compound; space group; theory; states at Fermi level with spin-orbit coupling [per eV per atom]
monoclinic HfTi2Ni3PdAs4; #6; DFT (r2SCAN); 0.19